First-principles data

orthorhombic MnFe2Ni9 in Cmmm, #65, under biaxial strain of +0.8% in the (001) plane | BLYP | DOS within ~0.4 eV of EF: 0.765 states/eV per atom | spin polarization P close to the Fermi level: -40.34 % | highest spin magnetic moment among all atomic sites: 3.144 μB
AlMn in P4/mmm | r2SCAN (remark: not the ground state; doubtful: it relaxed to a cell whose proportions differ from the given one's by over 8%) | DOS within ~0.4 eV of EF: 0.918 states/eV per atom | highest zone-center phonon frequency of the computed cell: 307.3 cm^-1 | highest spin magnetic moment among all atomic sites: 3.329 μB; vs lab value: AlMn (τ, P4/mmm): ordered moment = 1.94 μB (for Mn)
monoclinic Co8Si3Ge in Pm, #6 | r2SCAN | DOS within ~0.4 eV of EF: 0.659 states/eV per atom | spin polarization P close to the Fermi level: -39.24 % | highest spin magnetic moment among all atomic sites: 1.177 μB
monoclinic NbTi3O8 in C2/m, #12 | PBE (remark: doubtful: the average over energy may be far from the value at the Fermi level itself, and can even change the other way) | DOS within ~0.4 eV of EF: 0.356 states/eV per atom
monoclinic Ti2GeSi3 in P2/c, #13, under biaxial strain of +3% in the (001) plane | PBEsol | DOS within ~0.4 eV of EF: 0.361 states/eV per atom | energy relative to the unstrained structure: 21.78 meV per atom | average in-plane stress (σxx + σyy)/2 (tensile > 0): 7.923 GPa
monoclinic WMoTe4 in P2_1/m, #11 | rVV10 | DOS within ~0.4 eV of EF: 0.328 states/eV per atom
Ge3Ta5C5Sn3 in P3m1, at 2 GPa | LDA | DOS within ~0.4 eV of EF: 0.540 states/eV per atom
B7N4P3 in R3m, -1.5% biaxial strain in the (0001) plane | r2SCAN | DOS within ~0.4 eV of EF: 0.050 states/eV per atom
Eu4HgSnS6 in P-3m1 | r2SCAN | DOS within ~0.4 eV of EF: 0.841 states/eV per atom | spin polarization P close to the Fermi level: 74.85 % | highest spin magnetic moment among all atomic sites: 6.764 μB
monoclinic IrRh2Al3 in C2/m, #12, under biaxial strain of -1.2% in the (001) plane | PBEsol (remark: doubtful: the average over energy may be far from the value at the Fermi level itself, and can even change the other way) | DOS within ~0.4 eV of EF: 0.277 states/eV per atom
monoclinic Sn7Si5 in Cm, #8 | AM05 | DOS within ~0.4 eV of EF: 0.082 states/eV per atom
orthorhombic TiNiSi | SCAN | DOS within ~0.4 eV of EF: 0.453 states/eV per atom
orthorhombic Mo2CrN3 in Cmc2_1, #36, under biaxial strain of +1.2% in the (001) plane | PBEsol | DOS within ~0.4 eV of EF: 0.636 states/eV per atom | energy relative to the unstrained structure: 5.096 meV per atom | average in-plane stress (σxx + σyy)/2 (tensile > 0): 7.113 GPa
trigonal Pt2AgCuAl12 in P3m1, #156, under 20 GPa pressure | rSCAN | DOS within ~0.4 eV of EF: 0.301 states/eV per atom
monoclinic Hf6C5 in C2/m, #12 | SCAN | DOS within ~0.4 eV of EF: 0.210 states/eV per atom
MgRh6P4 in P-6m2, +2% biaxial strain in the (0001) plane | PBEsol | DOS within ~0.4 eV of EF: 0.448 states/eV per atom | energy relative to the unstrained structure: 9.403 meV per atom | average in-plane stress (σxx + σyy)/2 (tensile > 0): 5.289 GPa